Computed values

monoclinic Fe2PtPd4Ni5 (Pm, monoclinic), (001) in-plane biaxial strain of +1.5% by MACE-MPA-0 (machine-learned potential) => mean atomic volume 13.4 Å^3/atom
CuHf (Pm-3m) by r2SCAN => mean atomic volume 16.6 Å^3/atom
orthorhombic Ti4MoSi3 (Cmmm, orthorhombic), under 6 GPa by r2SCAN => maximum first-shell bond length around silicon 2.990 angstrom, dilatation ΔV/V -3.401 %
RuO3 (R-3c) by r2SCAN => density ρ 5.662 g/cm^3, mean distance to the closest neighbouring atom 1.879 angstrom, a-axis lattice constant 4.849 angstrom, c-axis lattice parameter 12.88 angstrom, avg. NN distance at the Ru site (6 neighbors) 1.879 angstrom